With HSE06 on r2SCAN geometries, we obtain for an In atom (bonded to 5 O at 2.10 to 2.27 Å) in amorphous InGaZnO4 of low density (5.53 g/cm³) (defect-free, quenched sample 4) (remark: such values missed their lab check, which had only other elements; a learned potential made the glass) a ¹¹⁵In quadrupolar coupling constant C_Q of 271 MHz.